Calculated properties

the first transition state in the aqueous cleavage of the Si-O bond of Si(CF3)(OH)2-OSiH3 (a cluster model of a low-k film or a silane's monolayer) by HF with H3O⁺, 3 further explicit waters, etchant at 1 mol/L, its parts already together, associative path; at this point: Si-F forms and H transfer | ωB97M-V/SMD//B3LYP-D4 | Si-O Wiberg bond order (bond to the leaving group) 0.76 | intrinsic atomic orbital charge on the central Si 1.77 e | intrinsic atomic orbital charge on the leaving O -1.00 e | Si-F Wiberg bond order (forming bond) 0.17
the second transition state in the aqueous cleavage of the Si-O bond of Si(OH)2-O in the ring Si(OH)2O(SiH2O)4 (a cluster model of SiO2) by OH⁻ with N(CH3)4⁺, 3 further explicit waters, etchant at 1 mol/L, its parts already together, associative path; at this point: Si-O breaks | ωB97M-V/SMD//B3LYP-D4 | Si-O Wiberg bond order (bond to the leaving group) 0.21 | intrinsic atomic orbital charge on the central Si 1.87 e | intrinsic atomic orbital charge on the leaving O -1.02 e
the first transition state in the aqueous cleavage of the Si-O bond of SiF-O at a corner of the prism Si6O9, on the edge between its two triangles, whose other corners bear H (a cluster model of SiO2) by water (helped by H3PO4), 3 further explicit waters, etchant at 1 mol/L, associative path; at this point: Si-O forms | ωB97M-V/SMD//B3LYP-D4 | Si-O Wiberg bond order (bond to the leaving group) 0.70 | intrinsic atomic orbital charge on the central Si 1.97 e | intrinsic atomic orbital charge on the leaving O -1.00 e | Si-O Wiberg bond order (forming bond) 0.20
the first intermediate in the aqueous cleavage of the Si-O bond of SiF3-OGa(OH)2(H2O) (a cluster model of a silicate of Ga) by water (helped by H3PO4), 3 further explicit waters, etchant at 1 mol/L, associative path; at this point: adduct | ωB97M-V/SMD//B3LYP-D4 | Si-O Wiberg bond order (bond to the leaving group) 0.77 | intrinsic atomic orbital charge on the central Si 2.01 e | intrinsic atomic orbital charge on the leaving O -1.00 e